DFT results

HSE run on Ca6InGaO2 (space group Fm-3m) (remark: doubtful: the cell and its end members may not have kept one structure) finished: mixing energy relative to Ca₃InO and Ca₃GaO in the Pm3̄m structure = 2.335 meV per atom